Simulation summary

We ran DFT-r2SCAN on Cd on In's site next to a vacancy of P in zinc-blende InP [F-43m] (charge 0) (remark: such values missed their lab check, which had only other elements; one k-point can split like atoms by about 0.3 eV) and found that its initial-state EB(defective) − EB(pristine) for P 2p, averaged over 2 atoms 4.4 Å from the defect center is 0.21 eV, its initial-state EB(defective) − EB(pristine) for In 3d, averaged over 3 atoms 5.1 Å from the defect center is -0.06 eV, its initial-state EB(defective) − EB(pristine) for P 2p, averaged over 2 atoms 5.4 Å from the defect center is -0.04 eV and its P 2p binding energy shift relative to defect-free bulk in the initial-state approximation (single atom 5.5 Å from the defect centre) is 0.22 eV.